1. 3C-SiC (F-43m, no. 216), carbon-site titanium, q = +2, Ti relaxed off-site to a vacancy–interstitial-like geometry, no electron–phonon scattering, defect density 1e20 cm⁻³: r2SCAN + T-matrix and Boltzmann transport (remark: this method missed its lab check on dopants that give free carriers; the defect's scattering is probably a little low; may not be converged in the phonon mesh) lattice thermal conductivity (LTC) at T = 200 K 281 W m⁻¹ K⁻¹, lattice thermal conductivity (LTC) at T = 400 K 152 W m⁻¹ K⁻¹, lattice thermal conductivity (LTC) at T = 600 K 110 W m⁻¹ K⁻¹